Relaxed structures from a DFT study of the gas-phase protolysis W(OH)2F4 + H2O → W(OH)3F3 + HF

They can include metastable forms and fragments. Learned potentials proposed many of the starting structures.

A free molecule (3 F, 3 H, 3 O and 1 W atoms, singlet), relaxed in ωB97X-D3(BJ):
10
pbc="F F F"
W 0.112 0.176 -0.022
F 0.738 0.971 -1.605
F -0.346 1.92 0.509
F 1.815 0.558 0.676
O -0.174 -0.663 1.617
H 0.509 -0.794 2.286
O -1.684 0.043 -0.503
H -2.35 0.715 -0.308
O 0.546 -1.427 -0.867
H 0.834 -1.498 -1.785

The reactants' complex (4 F, 4 H, 3 O and 1 W atoms, singlet), relaxed in ωB97X-D3(BJ):
12
pbc="F F F"
W 0.794 0.721 0.155
F 0.559 -0.86 -0.865
F 2.384 0.93 -0.827
F 1.836 -0.297 1.319
F 1.123 2.149 1.279
O -0.807 0.319 0.907
H -1.404 -0.472 0.748
O 0.045 1.823 -1.151
H 0.55 2.251 -1.853
O -1.925 -1.874 0.109
H -1.977 -2.657 0.672
H -1.179 -2.032 -0.494
